Computed values

Task: estimate the RPBE//r²SCAN+rVV10 result for the etch step (*O)Si(OH)3 + H2O(g) → *OH + Si(OH)4(g) (H2O breaking the last Si-O back bond; once the site has reacted with 2 H2O) on (101)-oriented α-cristobalite SiO2 with 4.9 single surface silanol groups per square nanometer (1.63 nm² cell) (remark: not checked against measurements).
Answer: pre-reaction adsorption energy (negative = favorable) -0.41 eV, E(separated products) − E(separated reactants) -0.12 eV, reaction energy ΔE at the most favourable site found (isolated reactants to isolated products) -0.15 eV, reaction energy from separated reactants to adsorbed products -0.24 eV and energy required to desorb the volatile reaction product 0.12 eV

Q: What does HSE06-D3(BJ)//r²SCAN+rVV10 with a ωB97M-V cluster correction give for the reaction AsCl3(g) → AsCl2* + Cl* (dissociative adsorption) at the two atoms of one dimer (bare Si and bare Si) on otherwise H-covered Si(001)-2×1 (2.36 nm² cell) (remark: not checked against measurements)?
A: The adsorption energy prior to reaction, negative for binding is -0.49 eV and the reaction energy from separated reactants to product is -3.25 eV.